First-principles data

Compound, Space group, System, Theory, Remark, Lowest optical phonon at the zone centre (negative if imaginary) [cm⁻¹]
GaAlAsBi, P3m1, -, PET-OMAD-S (machine-learned potential), -, 36.58
RbYS2, P63/mmc, -, DFT-PBEsol, -, 47.63
BN, Fmm2, applied [001]–[010] shear of +3.6%, BEEF-vdW, doubtful: it relaxed to a cell whose proportions differ from the given one's by over 8%, 764.8
BiAsOS2, Ima2, -, DFT-PBEsol, -, -195.0